Calculated properties

Task: estimate the r2SCAN+SOC result for BiTeCl (P6_3mc) (+1.5% strain along [0001], no Poisson relaxation).
Answer: directionally averaged hole effective mass (harmonic mean) 0.484 m_e

Task: estimate the DFT (PBEsol) result for HfTiSi2O8 (Pmmm) (under biaxial strain of -4.5% in the (010) plane).
Answer: directionally averaged hole effective mass (harmonic mean) 2.072 m_e, elastic strain energy 92.06 meV atom⁻¹ and ⟨σ∥⟩ (tension positive) -36.49 GPa

Task: estimate the DFT (PBE) result for GeSiN2O (Cc) (under biaxial strain of +3% in the (001) plane).
Answer: directionally averaged hole effective mass (harmonic mean) 2.514 m_e and ⟨σ∥⟩ (tension positive) 7.936 GPa

Q: What does PBE+D3(BJ) give for AlB6N7 (Fmm2) (external pressure of 4 GPa)?
A: The directionally averaged hole effective mass (harmonic mean) is 1.098 m_e.

Task: estimate the DFT (PBEsol) result for Ga2AlPAs2 (Cm).
Answer: directionally averaged hole effective mass (harmonic mean) 0.190 m_e

Task: estimate the DFT (PBE) result for cubic perovskite CsCdF3 (Pm-3m) (remark: doubtful).
Answer: directionally averaged hole effective mass (harmonic mean) 1.134 m_e

Q: What does optB86b-vdW give for SiC (P6_3/mmc)?
A: The directionally averaged hole effective mass (harmonic mean) is 0.658 m_e.
When SiC (6H, P63mc) is measured, the hole mass is 1 m_e.

Q: What does DFT (PBE) give for MgZnO2 (P-4m2) (-2.4% biaxial strain in the (110) plane)?
A: The directionally averaged hole effective mass (harmonic mean) is 0.791 m_e, the elastic strain energy is 5.301 meV atom⁻¹ and the ⟨σ∥⟩ (tension positive) is -2.883 GPa.

Task: estimate the DFT (PBEsol) result for ZrTiO4 (P2/c) (remark: doubtful).
Answer: directionally averaged hole effective mass (harmonic mean) 1.642 m_e

Task: estimate the r2SCAN meta-GGA result for AgNbO3 (Pm-3m).
Answer: directionally averaged hole effective mass (harmonic mean) 1.642 m_e

Task: estimate the r2SCAN+D3(BJ) result for In3Al4P4As3 (R3m).
Answer: directionally averaged hole effective mass (harmonic mean) 0.279 m_e

Q: What does DFT (PBE) give for La2Ti2O7 (Fd-3m) (cell parameters taken from La2Zr2O7) (remark: doubtful)?
A: The directionally averaged hole effective mass (harmonic mean) is 1.416 m_e.

Q: What does DFT (PBEsol) give for CdZn3S2Se2 (P3m1)?
A: The directionally averaged hole effective mass (harmonic mean) is 0.283 m_e.

Q: What does DFT (PBE) give for ordered AlAs0.875Sb0.125 (Pmm2) (remark: doubtful)?
A: The directionally averaged hole effective mass (harmonic mean) is 0.258 m_e.

Q: What does WC give for a sheet of SnCdSe2?
A: The directionally averaged hole effective mass (harmonic mean) is 0.666 m_e.

Q: What does DFT (PBEsol) give for ScAlGa2N4 (Pm) (under +3.6% shear between [001] and [100]) (remark: doubtful)?
A: The directionally averaged hole effective mass (harmonic mean) is 1.401 m_e.